Computed values

According to r2SCAN, BaLaAgS2Se (Cmcm) has an energy of formation of -1.91 eV/atom.
At the PET-MAD-S 1.6 (machine-learned potential) level, LaSc2InN4 (P4/mmm) shows a shear modulus (Hill average) of 98.84 GPa, a Young's modulus (Hill average) of 247.0 GPa, an elastic constant C11 of 272.4 GPa, an elastic constant C12 of 110.5 GPa, an elastic constant C13 of 105.5 GPa and an elastic constant C33 of 290.8 GPa.
At the rSCAN level, Mn2Al (I4/mcm) (remark: not the ground state; doubtful) shows a density of states within about 0.2 eV of the Fermi level of 1.105 states/eV per atom.
According to PBEsol+D3(BJ), Ba2HfSe4 (I4/mmm) has an elastic constant C13 of 27.95 GPa, an elastic constant C33 of 115.0 GPa, an elastic constant C44 of 16.35 GPa, a Poisson's ratio (Hill average) of 0.299, a longitudinal speed of sound in a polycrystal of 3.873 km/s and a transverse speed of sound in a polycrystal of 2.074 km/s.